Calculated properties

[r²SCAN] AlGa2Ru4Cr(112) (#123): work function Φ = 4.70 eV
[r²SCAN] Mn4LuC4(130) (#87): work function Φ = 3.83 eV
[r²SCAN] CoSi(001) (#14), nonmagnetic calculation: work function Φ = 4.62 eV [observed: CoSi (P213): work function = 4.87 eV (polycrystal)]
[r²SCAN] Fe2CaSi2(001) (#139): work function Φ = 2.16 eV